Task: estimate the DFT (PBEsol) result for a Pb atom occupying a Bi lattice site (PbBi) in AsBiZr2 (space group P6_3/mmc) (1 in every 8 substituted).
Answer: substitution energy 0.7 eV

Q: What does DFT (r2SCAN) give for an As atom occupying a N lattice site (AsN) (next to 2 Mg and 4 Zr) in MgN4Zr3 (space group I4/mmm) (1 in every 20 substituted)?
A: The substitution energy is 4.4 eV.